DFT results

Calculations on the reaction Ru(acac)2(CO)2* → Ru(CH3C(O)CHC(CH2)O)(acac)(CO)2* + H* on Ru(0001) precovered with 5.0 H per nm² (1.59 nm² cell, acac: acetylacetonate) with harmonic transition-state theory on optB88-vdW//rev-vdW-DF2 (remark: the same calculation in rev-vdW-DF2 missed its lab check on clean surfaces' barriers; the search may have missed a lower arrangement of the layer; any barrier to entering the layer is left out; may be too fast, as any rise to the separated fragments isn't counted) yield a log10 of the reactive sticking probability at 300 °C, assuming no blocking by the layer of 0.0. Calculations on HCOOH(a) → CHOH(a) + O(a) on the Mo(110) surface with a preadsorbed fluorine density of 10.7 atoms/nm² (in-plane cell area 1.12 nm²) with harmonic transition-state theory on RPBE//rev-vdW-DF2 (remark: the layer has a lower arrangement that the search missed; the layer rearranges into a higher form than its reference, and a lower one may exist; the barrier may be far too high, as the top wasn't joined to the reactant; any barrier to entering the layer is left out; no saddle, as the path falls straight to the products) yield a log10 of the reactive sticking probability at 300 °C, assuming no blocking by the layer of -6.0.